r²SCAN+rVV10 predicts that C10H11BrClNO3 in P2_1, monoclinic has a hole effective mass at 4° from the c axis of 7.9 mₑ and a hole mass along the b-axis of 10 mₑ. r²SCAN+U predicts that MnCsP4O12 in P2_1, monoclinic has a hole mass along the b-axis of 4.8 mₑ and a hole eff. mass (a direction) of 16 mₑ. r²SCAN+rVV10 predicts that Ga2Ag2Te3S in C2, monoclinic has an effective mass of holes at 30° to the ab-plane normal of 0.23 mₑ, a hole mass along the b-axis of 0.62 mₑ and a m* of holes at 30° from the a-axis of 1.2 mₑ. DFT-r2SCAN gives KSbF5 in Cm, monoclinic a hole mass along the b-axis of 6.9 mₑ and a hole eff. mass (a direction) of 7.2 mₑ.